Calculated properties

chalcopyrite ZnSiAs$_2$ (space group #122) by r²SCAN -> m$_h$* along the heaviest direction 0.40 mₑ, vertical energy spacing from the valence band edge to the next band below 0.14 eV, minimum VB1–VB2 splitting over states near the VBM 0.06 eV, splitting between the spin-up and spin-down valence band maxima 0.00 eV